Simulation summary

r²SCAN predicts that the (010) face of YHOSe (P2<sub>1</sub>/m, #11) (11.8 Å thick) has a CBM depth below vacuum of 2.3 eV.
LDA predicts that the (010) face of Ge<sub>3</sub>Se<sub>2</sub>Te (P2<sub>1</sub>/m, #11) (8.1 Å thick) has a CBM depth below vacuum of 4.3 eV.